formula	space group	method	ΔHf [eV/atom]
Sn2MoO7	P2_1/c, No. 14	r2SCAN+rVV10	-1.98
CaYSc2Si2S2	Pmmn, No. 59	r2SCAN	-1.62